monoclinic NbSe2Te2Zr [P2/m], Sb(Te), 1 in every 8 substituted | r2SCAN+D3(BJ) | density of states within about 0.4 eV of the Fermi level 0.496 states/eV per atom
trigonal Al2CaLaSi2 [P-3m1], Na(Ca), 1 in every 4 substituted | OFR2 | density of states within about 0.4 eV of the Fermi level 0.436 states/eV per atom
tetragonal Al3Ni2Ta [P4/mmm] | r²SCAN | density of states within about 0.4 eV of the Fermi level 0.394 states/eV per atom
monoclinic Au2SbSr2 [C2/m], neutral Au(i), 30-atom supercell | r²SCAN | density of states within about 0.4 eV of the Fermi level 0.347 states/eV per atom
tetragonal AlMgPt6 [P4/mmm], neutral V(Pt) (next to 4 Al and 8 Pt), 32-atom supercell | r²SCAN | density of states within about 0.4 eV of the Fermi level 0.665 states/eV per atom
ZrTiN2 [I41/amd] | HSE | density of states within about 0.4 eV of the Fermi level 0.352 states/eV per atom
cubic Al3BaFe [Pm-3m] | BEEF-vdW | density of states within about 0.4 eV of the Fermi level 0.400 states/eV per atom
cubic AlInScY [F-43m], neutral V(Y), 32-atom supercell | HSE | density of states within about 0.4 eV of the Fermi level 0.443 states/eV per atom